First-principles data

When CuAgZnGeSe$_{4}$ (C2, no. 5) is calculated with DFT (LDA) (remark: doubtful: it includes the strain energy of another functional's geometry), the energy of mixing from Ag2ZnGeSe4 and Cu2ZnGeSe4 in the I-42m structure is 2.924 meV/atom.